harmonic transition-state theory on rev-vdW-DF2 run on reaction Rh(acac)(cod)* → Rh(acac)* + cod* on Rh(100), acac: acetylacetonate, cod: 1,5-cyclooctadiene (remark: this method missed its lab check on barriers; only an estimate, as no saddle converged) finished: log₁₀ of the forward rate constant k_f (s⁻¹) at 200 °C = -5.4, log₁₀ of the forward rate constant k_f (s⁻¹) at 300 °C = -1.9, log₁₀ of the forward rate constant k_f (s⁻¹) at 400 °C = 0.5, log10 of the reverse rate constant in s⁻¹ at 300 °C, per site at unit coverages = -3.1, log10 of the reaction probability per gas-surface collision at 300 °C = 0.0
DD-PBE0 on HSE06 geometries run on diamond cubic Si (space group Fd-3m), Au on Si's site next to In on Si's site, charge 0, spin 1, about C3v symmetry, nucleus: Au with 3 Si at 2.40 to 2.41 Å and 1 In at 2.75 Å, part of the defect and with the most spin (remark: the ground state is unsure) finished: integrated spin magnetization in the atom's Voronoi volume = 0.281 electrons
transition-state theory on r2SCAN on r2SCAN+rVV10 geometries run on vitreous Na2Si2O5, one N2 molecule (remark: not checked against measurements; a learned potential made the glass; uncertain by an order of magnitude or more; a real film may be far more permeable; in some cells a lower path may be missing, or what the saddle joins is unconfirmed, or the barrier is only a lower bound for its path, or one of the path's saddles is unconfirmed, so the barrier may be too low) finished: log10 of the permeation coefficient in mol/(m·s·Pa) (low-pressure limit, 25 °C, median of 5 cells) = -44.6, log10 of the permeation coefficient in mol/(m·s·Pa) (low-pressure limit, 200 °C, median of 5 cells) = -33.7, log10 of the permeation coefficient in mol/(m·s·Pa) (low-pressure limit, 400 °C, median of 5 cells) = -28.2
DD-r2SCAN + one-dimensional multiphonon theory with HSE06 coupling run on monoclinic gallium sesquioxide, pair made of an O interstitial and H in an interstitial position, total magnetic moment 1 μB for q = 0 and 0 μB for q = -1, metastable configuration at q = 0 (remark: one charge is never the lowest (negative U); the carrier changes its orbital on the way; the host also self-traps holes; from an extrapolated curve; near or past the s-wave limit, so it only shows fast capture; such values missed their lab check badly, and real capture can be far faster) finished: hole capture cross-section σ_p at room temperature via direct multiphonon emission, defect charge q = -1 before capture = 1.3e-13 cm²
rev-vdW-DF2 run on solid Pd(C9H5F5NO)2 (C9H5F5NO has SMILES [O-]C(=Cc1ccccn1)C(F)(F)C(F)(F)F), 2 formula units per primitive cell of the P21/c molecular crystal (remark: this method missed its lab check on differences between like compounds; probably too high, as the crystal has no thermal expansion or disorder) finished: ΔS_sub(298 K, 1 bar) = 267 J/(mol K)
r2SCAN on HSE06 geometries run on 3C-carborundum (space group F-43m, no. 216), pair made of a Si vacancy defect and a N dopant on a C site, 3C polytype, charge -1, spin 1, about C3v symmetry, nucleus: Si with 4 C at 1.83 to 1.91 Å, 1.83 Å from the atom with the most spin, mean of 6 alike (remark: the isotropic part lacks core polarization) finished: isotropic HFCC of ²⁹Si = 10.7 MHz, anisotropic HF interaction constant b for ²⁹Si (defined by A∥ = a + 2b) = -0.43 MHz
HSE06 run on alpha-aluminum(III) oxide, Pb dopant on an Al site, total magnetic moment 1 μB for q = 0 and 0 μB for q = -1 (remark: such barriers missed their lab check, and real ones can be far lower) finished: classical barrier to electron trapping by the defect in charge state 0, from configuration-coordinate curves = 1.07 eV, Marcus-theory energy barrier to electron capture, initial charge 0 = 1.20 eV, classical hole trapping barrier from configuration-coordinate potential energy curves, defect charge -1 before capture = 2.33 eV, Marcus barrier height for hole trapping at the defect with charge -1 = 1.72 eV
HISS + one-dimensional multiphonon theory with HSE06 coupling run on α-quartz silicon(IV) oxide, pair made of H in an interstitial position and a Zr dopant on a Si site, total magnetic moment 1 μB for q = 0 and 0 μB for q = -1, metastable configuration at q = 0 (remark: one charge is never the lowest (negative U); one vibration describes it poorly; depends on where the coupling is taken; such values missed their lab check badly, and real capture can be far faster) finished: direct multiphonon-emission cross section for conduction-band electron capture at room temperature, q = 0 = 3.3e-15 cm²